At the DFT (PBEsol) level, the (001) surface of V3Mo in Cmcm (4.3 Å film) shows a surface energy of 2.87 J m⁻². According to HSE06 hybrid DFT, the (100) surface plane of tetragonal Nb2Fe in #139 (4.7 Å thick) (remark: doubtful: it includes the strain energy of another functional's geometry) has a surface energy of 2.39 J m⁻². According to DFT-LDA, the (001) surface plane of cubic Ta4SiSe8 in #216 (15.5 Å thick) (remark: doubtful: it includes the strain energy of another functional's geometry) has a surface energy of 0.50 J m⁻². At the HSE06 hybrid DFT level, the (010) surface of Mg3SeTe2 in Cc (20.0 Å film) shows a surface energy of 0.40 J m⁻². At the DFT-LDA level, the (110) surface plane of cubic CaMgYZn in #216 (10.4 Å thick) (remark: doubtful: it includes the strain energy of another functional's geometry) shows a surface energy of 0.88 J m⁻². At the vdW-DF2 level, the (110) surface plane of tetragonal CsClF in #139 (12.0 Å thick) (remark: doubtful: it includes the strain energy of another functional's geometry) shows a surface energy of 0.21 J m⁻². According to r2SCAN meta-GGA, the (001) surface of HfZrSn in P4/nmm (7.9 Å film) has a surface energy of 1.12 J m⁻². According to PET-MAD-S 1.6 (machine-learned potential), the (010) surface plane of monoclinic Ca2N2S in #15 (5.8 Å thick) has a surface energy of 0.77 J m⁻². At the HISS level, the (010) surface plane of orthorhombic Ti3CN2 in #63 (12.7 Å thick) (remark: doubtful: it includes the strain energy of another functional's geometry) shows a surface energy of 1.76 J m⁻². According to MEAM (force field), the (110) surface plane of monoclinic Pd7Al3 in #12 (3.9 Å thick) has a surface energy of 1.50 J m⁻². According to r2SCAN meta-GGA, the (010) surface plane of monoclinic BaScAuTe3 in #11 (13.0 Å thick) has a surface energy of 0.43 J m⁻². At the MACE-MPA-0 (machine-learned potential) level, the (001) surface plane of monoclinic MgIrO4 in #14 (7.5 Å thick) shows a surface energy of 0.98 J m⁻². At the r2SCAN meta-GGA level, the (10-10) surface plane of hexagonal Mg3La3PdIn2 in #189 (13.2 Å thick) shows a surface energy of 1.03 J m⁻². According to DFT (PBEsol), the (10-10) surface of Fe5Sn in P-3m1 (14.2 Å film) has a surface energy of 2.38 J m⁻². At the DFT (PBEsol) level, the (10-10) surface of Mg3Y3Ir2Au in P-62m (19.1 Å film) shows a surface energy of 1.29 J m⁻². According to DFT-LDA, the (110) surface plane of cubic PuRu in #221 (4.7 Å thick) (remark: doubtful) has a surface energy of 1.42 J m⁻². According to AM05, the (100) surface plane of tetragonal PtPb2 in #140 (7.0 Å thick) has a surface energy of 0.52 J m⁻². According to SG4, the (101) surface plane of tetragonal Sc4ZrPd5 in #123 (9.5 Å thick) (remark: doubtful: it includes the strain energy of another functional's geometry) has a surface energy of 1.79 J m⁻². According to DFT-LDA, the (100) surface of HfWO4 in P4/nmm (5.3 Å film) (remark: doubtful: the cells may differ in a second way, such as a distortion that only some of them made, so their differences needn't come from the stated change) has a surface energy of 2.17 J m⁻². At the SevenNet-0 (machine-learned potential) level, the (001) surface plane of orthorhombic lithium superoxide in #61 (3.7 Å thick) (remark: doubtful) shows a surface energy of 0.36 J m⁻². At the r2SCAN meta-GGA level, the (001) surface of YGaF6 in Fm-3m (16.2 Å film) shows a surface energy of 0.72 J m⁻². According to DFT (PBEsol), the (100) surface plane of tetragonal VTe4 in #124 (6.4 Å thick) has a surface energy of 0.16 J m⁻². According to optB86b-vdW, the (010) surface plane of monoclinic W2Ga2Al7 in #12 (12.2 Å thick) (remark: doubtful: it includes the strain energy of another functional's geometry) has a surface energy of 1.49 J m⁻². At the PET-OMat-S (machine-learned potential) level, the (001) surface of Nb6Mo5Rh in Immm (13.5 Å film) shows a surface energy of 2.69 J m⁻². According to DFT (PBEsol), the (10-10) surface plane of hexagonal UCoAl in #189 (22.3 Å thick) has a surface energy of 2.06 J m⁻². At the MS-PBEl level, the (10-10) surface plane of hexagonal Ca6NiSb2 in #189 (7.1 Å thick) (remark: doubtful: it includes the strain energy of another functional's geometry) shows a surface energy of 0.55 J m⁻². According to HSE06 hybrid DFT, the (100) surface plane of tetragonal Ag4Cu3 in #107 (4.2 Å thick) (remark: doubtful: it includes the strain energy of another functional's geometry) has a surface energy of 1.05 J m⁻². According to DFT (PBEsol), the (11-20) surface of AgZn2Ga in R3m (5.8 Å film) has a surface energy of 0.85 J m⁻². At the mBEEF level, the (010) surface plane of monoclinic Zr3Ru2Si4 in #12 (8.0 Å thick) (remark: doubtful: it includes the strain energy of another functional's geometry) shows a surface energy of 2.06 J m⁻². According to DFT-LDA, the (10-10) surface plane of rhombohedral Pt2NiAl4 in #166 (4.8 Å thick) (remark: doubtful: it includes the strain energy of another functional's geometry) has a surface energy of 2.01 J m⁻². At the r2SCAN+D3(BJ)-ATM level, the (100) surface plane of orthorhombic KCd2F5 in #71 (3.5 Å thick) shows a surface energy of 0.48 J m⁻². At the DFT-LDA level, the (001) surface of Zr2CuSi4 in Cmcm (7.3 Å film) (remark: doubtful: it includes the strain energy of another functional's geometry) shows a surface energy of 2.06 J m⁻².